When (CH3)3CNH2 adsorbed on Mo(111) is calculated with RPBE//rev-vdW-DF2 (remark: the same calculation in rev-vdW-DF2 missed its lab check), the Ead (negative = bound) is -0.59 eV and the formation energy relative to CH4(g), NH3(g) and H2(g) is 2.74 eV.
When W-for-Ta substitution in amorphous Ta40W35Si25 (mean over sites) is calculated with PBEsol on r2SCAN geometries (remark: not checked against measurements; a learned potential made the glass; only 2 sites gave a value), the substitution energy relative to bulk W and bulk Ta is 0.52 eV.
When the gas-phase dissociative electron attachment e⁻ + CI3 → CI2⁻ + I is calculated with CCSD(T)//ωB97X-D3(BJ) (remark: not checked against measurements), the thermochemical threshold Eth(0 K) is -0.38 eV.
When interstitial H in amorphous In-Zn oxide (In:Zn = 1:2) (Fermi level at the conduction band minimum, against ½H2) is calculated with DFT (r2SCAN) (remark: a learned potential made the glass; the activation energy is too high, to judge by measurements), the spread (σ) between samples of the lowest formation energy plus long-range migration barrier, charge +1 is 0.07 eV.
We ran HSE06 ΔSCF on an Al atom (bonded to 4 O at 1.77 to 1.98 Å and 1 Si at 2.58 Å; 1.5 Å from the defect's centre; 0.2 Å into the amorphous Al2O3 from the interface) at an O vacancy (charge 0; 0.5 Å into the amorphous SiO2 from the interface) in a stack of amorphous Al2O3/amorphous SiO2 heterostructure (remark: atoms' shifts narrowly missed their lab check; one small model of the interface; the frozen core made Al's shifts 12% off in test molecules) and found that its XPS binding-energy shift of Al 2p from the same atom's defect-free value is 0.06 eV.
When the gas-phase dissociative ionization e⁻ + ZnHI → ZnH + I⁺ + 2 e⁻ is calculated with PBE0-D3(BJ)//ωB97X-D3(BJ) (remark: not checked against measurements), the thermochemical threshold Eth(0 K) is 13.76 eV.
We ran HSE06 on r2SCAN geometries on an In atom (bonded to 5 O; to 4 O without the defect; 2.74 Å from the defect) at interstitial H (charge -1; as a hydroxyl; nearest metals Zn at 2.3 Å, Ga at 2.3 Å, Zn at 2.6 Å, Zn at 2.7 Å and In at 2.7 Å) in amorphous multicomponent oxide with In, Ga and Zn cations in a mole ratio of 4:2:3 (remark: such values missed their lab check, which had only other elements; a learned potential made the glass; metals trap two of the electrons, and in HSE06 such forms are almost never as stable as charge +1) and found that its C_Q(¹¹⁵In) is 160 MHz.
When SiC adsorbed on the Rh(111) surface is calculated with optB88-vdW//rev-vdW-DF2 (remark: the same calculation in rev-vdW-DF2 missed its lab check), the formation energy relative to CH4(g), SiH4(g) and H2(g) is 0.55 eV.